DFT results

| Crystal | Symmetry | System | Theory | Remark | Surface formation energy [J/m²] |
|---|---|---|---|---|---|
| Ta3Zn2N | P4132, #213 | (001) facet, 5.2 Å film | GGA-PBEsol | - | 2.93 |
| USbSe | P4/nmm | (100) surface, 6.1 Å film | HSE | doubtful: it includes the strain energy of another functional's geometry | 0.82 |
| CaMgS2 | Cmcm, #63 | (001) facet, 10.9 Å film | r²SCAN | - | 0.35 |
| YZnSbO | P4/nmm, #129 | (100) facet, 4.0 Å film | MACE-MPA-0 (machine-learned potential) | - | 0.54 |
| Ti4MoIr5 | P4/mmm, #123 | (110) facet, 4.0 Å film | HSE | doubtful: it includes the strain energy of another functional's geometry | 2.51 |
| PtSi | I4/mcm | (100) surface, 8.2 Å film | SevenNet-l3i5 (machine-learned potential) | - | 1.17 |
| Hf2PdH2 | I4/mmm | (101) surface, 12.2 Å film | rMS-RPBEl | doubtful: it includes the strain energy of another functional's geometry | 1.89 |
| MgIr2Zn6 | R-3m, #166 | (11-20) facet, 7.3 Å film | GGA-PBEsol | - | 1.25 |